- a-InGaZnO4 (cooling rate 3 K/ps), In atom (with a share of the trapped electrons; neighbours O at 2.06, 2.11, 2.14 and 2.25 Å; nearest metal Ga at 2.77 Å; 1.98 Å from the defect) at an O vacancy (charge 0; the missing O was bonded to 2 In, 1 Ga and 1 Zn; nearest metals Ga at 1.5 Å, Zn at 1.8 Å, In at 2.0 Å, In at 2.5 Å and Zn at 3.3 Å): r2SCAN ΔSCF (remark: not checked against measurements; a learned potential made the glass) In 3d chemical shift in binding energy, referenced to the average of all In sites in the defect-free film -0.16 eV
- amorphous In2O3, In atom (neighbours O at 2.09, 2.23, 2.24, 2.34 and 2.58 Å; H at 1.83 Å; nearest metal In at 3.19 Å; 1.83 Å from the defect) at an O vacancy holding one H (charge -1; as H on metal; the missing O was bonded to 3 In; nearest metals In at 1.4 Å, In at 1.9 Å, In at 2.3 Å, In at 3.1 Å and In at 3.8 Å): LAK ΔSCF on r2SCAN geometries (remark: not checked against measurements; a learned potential made the glass; metals trap two of the electrons, and in HSE06 such forms are almost never as stable as charge +1; without the cell's charged background, about 0.2 eV higher per unit of positive charge) In 3d chemical shift in binding energy, referenced to the average of all In sites in the defect-free film 0.17 eV
- amorphous In-Ga-Zn oxide (In:Ga:Zn = 5:1:3), In atom (neighbours O at 2.09, 2.09, 2.12, 2.17 and 2.18 Å; nearest metal Zn at 3.21 Å), defect-free, quenched sample 1: HSE06 ΔSCF on r2SCAN geometries (remark: not checked against measurements; a learned potential made the glass) In 3d chemical shift in binding energy, referenced to the average of all In sites in the defect-free film 0.12 eV